Calculated properties

1. aniline adsorbed on clean Re(0001), coverage 0.95 per nm², intact: rev-vdW-DF2 shortest C-Re bond length between adsorbate and surface 2.22 Å